DFT results

S substituting for Ni at the coincidence interface of NiAl(110) with Si-terminated 3C-SiC(111), one solute atom per 1.16 nm², matched at 10:14 surface cells, rotated by 10.9°, SiC strained by 1.4% and -0.6%; r2SCAN meta-GGA (remark: not checked against measurements; an idealized interface, with no sites tried inside the SiC); surface segregation energy of a substitutional solute from bulk NiAl onto the NiAl fracture surface (< 0 when bound): -3.56 eV